Simulation summary

With GGA-PBEsol, we obtain for a film with its surfaces parallel to the (100) planes of TaGeSb (thickness ≈ 7 Å, indices referred to the ordered cell) an a of 3.716 Å, a lattice parameter b of 8.125 Å, an average nearest-neighbour interatomic distance of 2.701 Å and a vertical distance between the top and bottom atoms of 5.666 Å.

Calculations on a film with its surfaces parallel to the (010) planes of NbW<sub>2</sub>Mo (thickness ≈ 9 Å, indices referred to the ordered cell) with GGA-PBEsol yield a WF of 4.66 eV.